DFT results

Cs2Ca2AsSb in P4mm, no. 99 by DFT-PBEsol → lowest optical phonon at the zone centre (negative if imaginary) 38.07 cm⁻¹, mean electronic relative permittivity 6.399, mean lattice thermal conductivity at 300 K 1.080 W/(m K), lattice thermal conductivity across the c axis at 300 K 1.359 W/(m K), lattice thermal conductivity along the c axis at 300 K 0.524 W/(m K), mean lattice thermal conductivity at 300 K with a single isotope of each element 1.093 W/(m K)
ZrNbSb in I4/mmm, -1% biaxial strain in the (100) plane by DFT-r2SCAN → lowest optical phonon at the zone centre (negative if imaginary) 87.04 cm⁻¹
Cs3RbAu2P2 in Pm, no. 6, -3% equibiaxial strain in (001) by DFT-PBEsol (remark: without LO-TO splitting) → highest zone-center phonon 311 cm⁻¹
LaTiSiGe2 in I-4m2, no. 119 by PET-OMat-S (machine-learned potential) → lowest optical phonon at the zone centre (negative if imaginary) 115.2 cm⁻¹
Zr2SnS3Se3 in P3m1 by r2SCAN+D3(BJ) (remark: without LO-TO splitting) → highest zone-center phonon 346 cm⁻¹
NbFe4Au in F-43m, no. 216, fixed ZrFe4Au cell by DFT-r2SCAN (remark: without LO-TO splitting) → highest zone-center phonon 376 cm⁻¹
Sn11C in P3m1, no. 156 by DFT-PBEsol → density of states within about 0.4 eV of the Fermi level 0.233 states/eV per atom, shear modulus (Hill average) 19.37 GPa, Young's modulus (Hill average) 50.89 GPa, elastic constant C11 67.39 GPa, elastic constant C12 35.59 GPa, elastic constant C13 26.48 GPa
InAlPAs in Pmm2, no. 25, ε_biax = +3% in the (001) plane, all other strains zero by rVV10 → energy relative to the unstrained cell 18.36 meV/atom, mean in-plane stress, positive in tension 3.703 GPa
Ti2AuB2 in Cmmm by DFT-HSE06 → lowest optical phonon at the zone centre (negative if imaginary) 124.3 cm⁻¹
MoTiSiGe3 in C2, no. 5, -1.5% equibiaxial strain in (010) by r2SCAN+SOC → calculated band gap 0.0 eV
In2GaAlSb4 in Cm, no. 8 by MVS (remark: doubtful) → electron effective mass 0.19 electron masses
LaAgSeS in P3m1 by SevenNet-0 (machine-learned potential) → bulk modulus 49 GPa
Sr2Ca2Mg2SbAsP2 in Cm, no. 8 by r2SCAN+D3(BJ) → formation energy -1.2 eV per atom
Al2O3 in P63/mmc by BLYP → lowest optical phonon at the zone centre (negative if imaginary) 145.6 cm⁻¹
Ta3VPt4 in I4/mmm, no. 139 by DFT (LDA) → density of states within about 0.4 eV of the Fermi level 0.687 states/eV per atom
NiWO4 in P2/c, +1.5% biaxial strain in the (010) plane by LDA+U (remark: not the ground state) → magnetic moment 0.3 μB per atom
Sr2NiCuSb2 in P-6m2, no. 187, +1.2% equibiaxial strain in (0001) by DFT-PBEsol → lowest optical phonon at the zone centre (negative if imaginary) 62.80 cm⁻¹
YPd in Cmcm, no. 63, -2.4% uniaxial strain parallel to [010] by MACE-MPA-0 (machine-learned potential) (remark: without LO-TO splitting) → highest zone-center phonon 156 cm⁻¹
K2MgCdAs2 in P-4m2, no. 115 by rMGGAC (remark: doubtful) → hole mass (harmonic mean over directions) 0.629 m_e
NaYSeTe in I2_12_12_1, no. 24, +0.8% equibiaxial strain in (001) by DFT-r2SCAN → energy relative to the unstrained cell 0.650 meV/atom, mean in-plane stress, positive in tension 0.399 GPa
Pb2STe in R-3m, no. 166, under 2 GPa by DFT-r2SCAN → calculated smallest direct gap 0.754 eV
Mg2ZnO3 in P4/nmm, no. 129 by AM05 → volume 10 Å³ per atom
Rb2AlH5 in P4/mmm, no. 123, fixed Cs2AlH5 cell by DFT-PBEsol (remark: without LO-TO splitting) → highest zone-center phonon 1422 cm⁻¹
Bi2Se3 in P21/m, -1.5% biaxial strain in the (100) plane by DFT-r2SCAN → longest distance from Bi to its first shell of neighbours 3.113 Å, strain normal to the (100) plane 1.399 %